Computed values

rev-vdW-DF2 gives the HBr adsorbate on Mo(110) (remark: this method missed its lab check on binding energies) a harmonic-oscillator adsorption free energy at 10 Pa, 200 °C of 0.53 eV, a harmonic-oscillator adsorption free energy at 10 Pa, 300 °C of 0.75 eV and a harmonic-oscillator adsorption free energy at 10 Pa, 400 °C of 0.96 eV.
r2SCAN+rVV10//rev-vdW-DF2 gives O$_{2}$ on the Si-terminated (021) facet of TiSi$_{2}$ in the C49 structure (axis convention a < c < b) (remark: the same calculation in rev-vdW-DF2 missed its lab check on binding energies; some starts fell apart, so it may be short-lived) a harmonic-oscillator adsorption free energy at 10 Pa, 200 °C of -1.54 eV, a harmonic-oscillator adsorption free energy at 10 Pa, 300 °C of -1.30 eV and a harmonic-oscillator adsorption free energy at 10 Pa, 400 °C of -1.05 eV.
r2SCAN+rVV10//rev-vdW-DF2 predicts that SiFI3 adsorbed on Si-terminated CoSi2(111) (remark: the same calculation in rev-vdW-DF2 missed its lab check on binding energies) has a harmonic-oscillator adsorption free energy at 10 Pa, 200 °C of 0.70 eV, a harmonic-oscillator adsorption free energy at 10 Pa, 300 °C of 0.97 eV and a harmonic-oscillator adsorption free energy at 10 Pa, 400 °C of 1.23 eV.
rev-vdW-DF2 predicts that surface-bound MoOBr$_{3}$ on (10$\bar{1}$1)-oriented hexagonal MoSi$_{2}$ with silicon termination (remark: this method missed its lab check on binding energies; the surface itself rearranges; some starts fell apart, so it may be short-lived) has a harmonic-oscillator adsorption free energy at 10 Pa, 200 °C of -1.88 eV, a harmonic-oscillator adsorption free energy at 10 Pa, 300 °C of -1.56 eV and a harmonic-oscillator adsorption free energy at 10 Pa, 400 °C of -1.25 eV.
optB88-vdW//rev-vdW-DF2 predicts that C2H2 adsorbed on Ru(10-15) (remark: the same calculation in rev-vdW-DF2 missed its lab check on binding energies) has a harmonic-oscillator adsorption free energy at 10 Pa, 200 °C of -1.92 eV, a harmonic-oscillator adsorption free energy at 10 Pa, 300 °C of -1.66 eV and a harmonic-oscillator adsorption free energy at 10 Pa, 400 °C of -1.41 eV.
r2SCAN+rVV10//rev-vdW-DF2 gives atomic I adsorbed on Ni-terminated δ-Ni2Si(100) (axes b < a < c) (remark: the same calculation in rev-vdW-DF2 missed its lab check on binding energies) a harmonic-oscillator adsorption free energy at 10 Pa, 200 °C of -2.23 eV, a harmonic-oscillator adsorption free energy at 10 Pa, 300 °C of -2.02 eV and a harmonic-oscillator adsorption free energy at 10 Pa, 400 °C of -1.82 eV.